Computed values

free-standing wz-ZnO(0001) (bulk space group P6_3mc, thickness of 7 cation layers), 2×2 cell, with 2 × (OH⁻ added on the positive face and H⁺ added on the negative face), doped with 1 Ga for Zn and 1 N for O per 36 Å² cell, dopants in the outermost cation layer at the polarization's positive face by one-shot HSE06 on r²SCAN+rVV10 orbitals and geometries (remark: not checked against measurements) → solution energy (taking up β-Ga2O3 and NH3 and giving off wurtzite ZnO and H2O) 0.920 eV per Ga
a free-standing (110) film of 6 cation layers cut from rutile (P42/mnm) TiO2, 2×1 cell, bare, doped with 2 Ga for Ti and 1 O vacancy per 38 Å² cell, dopants in the middle layers by LDA on r²SCAN+rVV10 geometries (remark: not checked against measurements) → solution energy (taking up β-Ga2O3 and giving off rutile TiO2) 0.832 eV per Ga, absolute value of the change in the vacuum potential jump on dopant incorporation 0.36 eV
free-standing rutile (P42/mnm) SnO2(110) slab with 6 cation layers, 2×1 in-plane supercell, bare slab, 2 Ga replacing Sn plus 1 O vacancy in a 43 Å² cell, dopants in the film's middle layers by PBEsol on r²SCAN+rVV10 geometries (remark: not checked against measurements) → solution energy (taking up β-Ga2O3 and giving off rutile SnO2) 0.775 eV per Ga, absolute value of the change in the vacuum potential jump on dopant incorporation 0.05 eV